Calculated properties

| Formula | Symmetry | Case | Theory | Remark | Result |
|---|---|---|---|---|---|
| LuAu$_{2}$B$_{2}$C | I4/mmm | - | DFT-PBEsol | - | out-of-plane (c-axis) ρλ product 19.18 10⁻¹⁶ Ω m² |
| Ni$_{3}$AuInBi | P3m1 | - | DFT-PBEsol | - | out-of-plane (c-axis) ρλ product 21.33 10⁻¹⁶ Ω m² |
| CaCo$_{2}$Ge$_{2}$ | I4/mmm | - | DFT-PBEsol | - | out-of-plane (c-axis) ρλ product 13.27 10⁻¹⁶ Ω m² |
| NiCu$_{2}$ | I4/mmm | at the lattice parameters of PtCu$_{2}$ | DFT-PBEsol | - | out-of-plane (c-axis) ρλ product 9.874 10⁻¹⁶ Ω m² |
| LuNi$_{2}$Si$_{2}$ | I4/mmm | at the lattice parameters of ScNi$_{2}$Si$_{2}$ | DFT-PBEsol | - | out-of-plane (c-axis) ρλ product 6.590 10⁻¹⁶ Ω m² |
| ZnCu$_{2}$P$_{2}$ | I4/mmm | - | DFT-PBEsol | - | out-of-plane (c-axis) ρλ product 16.99 10⁻¹⁶ Ω m² |
| Pd$_{3}$AuCuSn | P3m1 | - | DFT-PBE | - | out-of-plane (c-axis) ρλ product 14.60 10⁻¹⁶ Ω m² |
| LiAs | P4/mmm | - | revPBE | - | out-of-plane (c-axis) ρλ product 23.49 10⁻¹⁶ Ω m² |
| LaRu2P2 | I4/mmm | on the lattice of LaNi2P2 | DFT-PBEsol | - | out-of-plane (c-axis) ρλ product 10.39 10⁻¹⁶ Ω m² |
| D022 niobium trialuminide | I4/mmm | at 6 GPa | DFT-PBE | doubtful | out-of-plane (c-axis) ρλ product 69.43 10⁻¹⁶ Ω m² |
| Li$_{2}$PdH$_{2}$ | I4/mmm | - | DFT-PBEsol | - | out-of-plane (c-axis) ρλ product 271.9 10⁻¹⁶ Ω m² |
| Ti$_{2}$NbCN$_{2}$ | I4mm | at the lattice parameters of Hf$_{2}$NbCN$_{2}$ | DFT-PBEsol | - | out-of-plane (c-axis) ρλ product 23.72 10⁻¹⁶ Ω m² |
| Cu5In | P-6m2 | - | DFT-PBEsol | - | out-of-plane (c-axis) ρλ product 10.13 10⁻¹⁶ Ω m² |
| Ni3Se2 | R32 | on the lattice of Ni3S2 | DFT-PBE | - | out-of-plane (c-axis) ρλ product 16.98 10⁻¹⁶ Ω m² |
| CeMg2Si2-type BaPd$_{2}$As$_{2}$ | - | - | DFT-PBEsol | - | out-of-plane (c-axis) ρλ product 34.99 10⁻¹⁶ Ω m² |
| Ni$_{2}$TlS$_{2}$ | I4/mmm | - | DFT-PBE | - | out-of-plane (c-axis) ρλ product 28.33 10⁻¹⁶ Ω m² |
| hcp yttrium | P6$_{3}$/mmc | - | DFT-PBE | - | out-of-plane (c-axis) ρλ product 6.337 10⁻¹⁶ Ω m² |
| NiRu$_{2}$ | P$\bar{3}$m1 | - | DFT (LDA) | - | out-of-plane (c-axis) ρλ product 5.545 10⁻¹⁶ Ω m² |
| CaCu2Ge2 | I4/mmm | - | DFT-PBEsol | - | out-of-plane (c-axis) ρλ product 9.351 10⁻¹⁶ Ω m² |
| L10 AuCu | P4/mmm | - | DFT-PBEsol | - | out-of-plane (c-axis) ρλ product 8.612 10⁻¹⁶ Ω m² |
| fct CoPt | - | spin-restricted | DFT-PBE | - | out-of-plane (c-axis) ρλ product 3.094 10⁻¹⁶ Ω m²; total energy with respect to the ferromagnetically initialised solution 324.8 meV per Co atom |
| TiRhCoAl | P4mm | - | DFT-PBE | - | out-of-plane (c-axis) ρλ product 36.89 10⁻¹⁶ Ω m² |
| NaHg2 | P6/mmm | - | DFT-PBE | - | out-of-plane (c-axis) ρλ product 9.950 10⁻¹⁶ Ω m² |
| WVSi4 | P4/mmm | - | DFT-PBEsol | - | out-of-plane (c-axis) ρλ product 31.57 10⁻¹⁶ Ω m² |
| hexagonal tungsten carbide | P$\bar{6}$m2 | - | DFT-PBEsol | - | out-of-plane (c-axis) ρλ product 26.96 10⁻¹⁶ Ω m² |
| NbTa$_{2}$CN$_{2}$ | P$\bar{6}$m2 | at the lattice parameters of NbW$_{2}$CN$_{2}$ | DFT-PBEsol | - | out-of-plane (c-axis) ρλ product 31.60 10⁻¹⁶ Ω m² |
| Tl | P63/mmc | - | WC | - | out-of-plane (c-axis) ρλ product 8.676 10⁻¹⁶ Ω m² |
| AlB2-type hafnium diboride | - | - | DFT-PBEsol | - | out-of-plane (c-axis) ρλ product 22.86 10⁻¹⁶ Ω m² |
| SrCu2As2 | I4/mmm | on the lattice of SrPd2As2 | DFT-PBEsol | - | out-of-plane (c-axis) ρλ product 29.34 10⁻¹⁶ Ω m² |